crystal & space group & case & theory & remark & result \\
\hline
amorphous Al₂O₃ film on amorphous InGaZnO₄ & - & O atom (bonded to 1 Ga at 1.83 Å, 1 Zn at 2.04 Å and 1 In at 2.09 Å; 4.9 Å into the amorphous InGaZnO4 from the interface) in a stack & HSE06 ΔSCF & atoms' shifts narrowly missed their lab check; one small model of the interface & core-level O 1s binding-energy shift (relative to the mean line inside the amorphous InGaZnO4) -0.45 eV \\
lanthanum and tungsten co-doped HfO₂, monoclinic P21/c polymorph, 12.5% and 6.25% of cation sites respectively & - & cell and ions relaxed to zero stress, single Hf₂₆La₄W₂O₆₄ SQS cell & r2SCAN+rVV10 & not checked against measurements; the monoclinic phase is strongly distorted & energy relative to the polar Pca21 phase -29.3 meV per formula unit \\
α-quartz SiO₂ & P3₂21 & C_{O}, net spin moment: 1 μB for charge -1, 0 μB for charge -2 & HISS & one vibration describes it poorly; such barriers missed their lab check, and real ones can be far lower & classical capture barrier from the configuration-coordinate curves (electron capture at charge -1) 0.00 eV; Marcus capture barrier (electron capture at charge -1) 0.01 eV; Marcus capture barrier (hole capture at charge -2) 2.27 eV \\
In-Ga-Zn oxide (amorphous, 1:1:4 metal atomic ratio) & - & O atom (bonded to 4 Zn; 3.86 Å from the defect) at interstitial H (charge -1; as a hydroxyl; nearest metals Zn at 2.2 Å, Zn at 2.7 Å, In at 2.7 Å, Zn at 2.7 Å and Zn at 2.8 Å) & HSE06 on r2SCAN geometries & such values missed their lab check; a learned potential made the glass; it may ionize in a larger cell; metals trap two of the electrons, and in HSE06 such forms are almost never as stable as charge +1 & quadrupole coupling C_Q of ¹⁷O -1.60 MHz \\
amorphous Ta2O5 with 4.7 OH per nm² & - & reaction [C4H9O3P]H* + HfCl4 → [C4H9O3P]HfCl3* + HCl at a full inhibitor layer of butylphosphonic acid (bound by BuPO3H2 + OH* → PC4H10O3* + H2O; 4.7 per nm²), less one molecule per cell,, 1.27 nm² cell, gas at 10 Pa & transition-state theory on HSE06-D3(BJ)//r2SCAN+rVV10 & not checked against measurements; from a constrained structure, not a true saddle; one patch of a glass that a learned potential made; the products lie above the transition state; the reference layer relaxed to a lower form; the slab has a lower form; with estimated vibrations & Arrhenius activation energy of the reaction from the adsorbed state (250 °C) 0.61 eV; log10 of the rate constant of the reaction from the adsorbed state in s⁻¹ (250 °C) 7.3; log10 of the reaction probability per collision (250 °C) 0.0 \\
gas-phase dissociative ionization e⁻ + SnMe(OMe)2 → SnMe(OMe)⁺ + OCH3 + 2 e⁻ & - & - & B2GP-PLYP-D3(BJ)//ωB97X-D3(BJ) & not checked against measurements & thermochemical threshold energy at 0 K 9.82 eV \\
amorphous InGaZnO₄ bearing 6.9 OH groups per square nanometer & - & surface Ga atom (bonded to 4 O, and to N of the adsorbate; 0.9 Å below the adsorbate-free surface's top heavy atom; one of 2 alike) beside intact adsorbed Sn(NMe2)4, at a coverage of 0.86/nm² & PBEsol ΔSCF on r2SCAN+rVV10 geometries & its lab check passed, but had no case like this; one small patch, and a learned potential made the glass; the surface is metastable, as it has a lower form; at best metastable, as a reacted form is lower & core-level Ga 2p3/2 binding-energy shift (relative to the substrate's own line) 0.32 eV \\
Sn(NMe2)4 adsorbed on bare AlN(10-10) & - & associative (non-dissociative) adsorption at 0.59 nm⁻² & RPBE-D3//r2SCAN+rVV10 & not checked against measurements; at best metastable, as a reacted form is lower in r2SCAN+rVV10 & adsorption energy (negative if bound) -4.88 eV \\
gas-phase reaction GaH2(NHtBu) → GaH2(NH2) + Me2C=CH2 & - & - & PBE0-D3(BJ) & not checked against measurements & reaction enthalpy at 298 K 67.1 kJ/mol; reaction entropy at 298 K and 1 bar 174 J/(mol K) \\
tetragonal ZrO₂ & - & Arᵢ & DD-RSH-CAM & a lower state may be missing; the carriers may be the host's own; this method missed its lab check on levels & zero phonon line (hole capture at charge -1) 6.03 eV; relaxation energy (hole capture at charge -1) 0.46 eV; mean phonon energy (hole capture at charge -1) 78 meV; lower bound on the Huang Rhys factor (hole capture at charge -1) 5.9; classical barrier to nonradiative capture (hole capture at charge -1) 16.83 eV; emission peak if radiative (hole capture at charge -1) 5.57 eV \\
an adlayer of atomic H on Al-terminated θ-CuAl2(001) & - & 1.46 nm² cell & optB88-vdW//rev-vdW-DF2 & not checked against measurements & mean formation energy per adsorbate (21.9 per nm², against H2(g)) -0.11 eV \\
gas-phase fragmentation reaction [Mo(C₆H₆)(CO)₃]⁺ → [CO]⁺ + Mo(C₆H₆)(CO)₂ & - & - & ωB97M-V//ωB97X-D3(BJ) & not checked against measurements & dissociation energy at 0 K 9.30 eV \\
HI adsorbed on a free monolayer of MoS2 & - & coverage 0.72 per nm², intact & rev-vdW-DF2//r2SCAN+rVV10 & not checked against measurements & adsorption energy (negative if bound) -0.20 eV \\
[In(C₂H₈N₂)(H₂O)₄]3+ = [In(C₂H₈N₂)(OH)(H₂O)₃]2+ + H+ (aqueous) & - & ligand, in any protonation state: ethylenediamine & ωB97M-V/SMD//B3LYP-D4 with 12 explicit outer waters & this method missed its lab check; the method's mean absolute error on like measurements is 1.6 log units & pKa at 25 °C 4.2; standard Gibbs energy of reaction at 25 °C 24.1 kJ/mol \\
zinc blende SiC & - & Nᵢ, most stable configuration of each charge state & r2SCAN meta-GGA & the spin is unsure; not checked against measurements & transition level above valence band (+1/0) 0.72 eV; pressure coefficient of the transition level's height above the valence band (+1/0) 6 meV/GPa; pressure coefficient of the transition level's depth below the conduction band (+1/0) -9 meV/GPa \\
amorphous In-Ga-O with In:Ga = 1:1 & - & In atom (neighbours O at 2.01, 2.11, 2.14, 2.16, 2.29 and 2.45 Å; nearest metal Ga at 3.10 Å; 2.45 Å from the defect) at an O vacancy (charge +2; the missing O was bonded to 1 In and 2 Ga; nearest metals Ga at 1.9 Å, In at 2.5 Å, Ga at 2.7 Å, In at 3.4 Å and Ga at 3.5 Å) & r2SCAN ΔSCF & not checked against measurements; a learned potential made the glass; includes a lasting rearrangement of the glass; without the cell's charged background, about 0.2 eV higher per unit of positive charge & core-level In 3d binding-energy shift (relative to its element's mean in the defect-free film) 0.15 eV \\